{"formula": "(101) α-cristobalite SiO2 with an OCH3 density of 4.9 nm⁻²", "case": "one impact of a neutral 25 eV Ar atom, normally incident, aim offset 0.1 Å from the highest Si atom, line passing H (1.9 Å above the top) at 1.24 Å and C (0.8 Å above the top) at 1.33 Å, slab 0 K, depth origin at the host's highest atom, increasing downward, negative above", "xc": "r²SCAN molecular dynamics", "remark": "one trajectory, not a mean", "depth of the impinging particle after 42.2 fs of simulation time [Å]": -0.82, "depth of the impinging particle after 72.1 fs of simulation time [Å]": 0.29, "depth of the impinging particle after 111.7 fs of simulation time [Å]": 0.69, "depth of the impinging particle after 189.6 fs of simulation time [Å]": -1.33, "depth of the impinging particle after 250 fs of simulation time [Å]": -3.16}
{"formula": "hydroxylated (-111) surface of monoclinic HfO2, with 2.3 terminal and 2.3 bridging OH per nm²", "case": "one impact of a neutral 25 eV Ar atom, incident along the normal, aimed at a point 0.1 Å from the highest Hf atom, on a line that passes 1.78 Å from O 0.7 Å below the top and 0.10 Å from Hf 1.7 Å below the top, slab at 0 K, depths below the host's highest atom, negative above it", "xc": "r²SCAN molecular dynamics", "remark": "one trajectory, not a mean", "depth of the impinging particle after 1.2 fs of simulation time [Å]": -2.68, "depth of the impinging particle after 7.1 fs of simulation time [Å]": -2.03, "depth of the impinging particle after 13 fs of simulation time [Å]": -1.38, "depth of the impinging particle after 18.9 fs of simulation time [Å]": -0.73, "depth of the impinging particle after 26.2 fs of simulation time [Å]": -0.02, "depth of the impinging particle after 30.2 fs of simulation time [Å]": 0.20}
{"formula": "β-phase Si3N4(0001) with NH2 at 6.0 and NH at 6.0 per nm², following replacement of 6.0 NH2 per nm² with F", "case": "one impact of a neutral 25 eV Ar atom, normal incidence, impact parameters 0.14 Å to H (0.7 Å above the surface) and 0.53 Å to N (0.2 Å below), slab at 0 K, depth measured from the topmost host atom, positive inward", "xc": "r²SCAN molecular dynamics", "remark": "one trajectory, not a mean", "depth of the impinging particle after 43.9 fs of simulation time [Å]": -0.42, "depth of the impinging particle after 73.1 fs of simulation time [Å]": -0.16, "depth of the impinging particle after 114.6 fs of simulation time [Å]": -1.02, "depth of the impinging particle after 144.5 fs of simulation time [Å]": -2.14, "depth of the impinging particle after 158.2 fs of simulation time [Å]": -2.69, "depth of the impinging particle after 185.9 fs of simulation time [Å]": -3.83}
{"formula": "bromine-terminated silicon (100) in the 2×1 reconstruction (one Br at each end of every dimer)", "case": "one impact of a neutral 25 eV Xe atom, incident along the surface normal, aim point 0.1 Å from the topmost Si, trajectory 0.77 Å from Br (2.1 Å above the top) and 0.10 Å from a top Si, T = 0 K, depth measured down from the topmost host atom (negative above)", "xc": "r²SCAN molecular dynamics", "remark": "one trajectory, not a mean", "depth of the impinging particle after 66.7 fs of simulation time [Å]": -3.15, "depth of the impinging particle after 94.6 fs of simulation time [Å]": -2.68, "depth of the impinging particle after 219.3 fs of simulation time [Å]": -1.54, "depth of the impinging particle after 345.3 fs of simulation time [Å]": -2.01, "depth of the impinging particle after 513.3 fs of simulation time [Å]": -3.77, "depth of the impinging particle after 633.3 fs of simulation time [Å]": -5.47}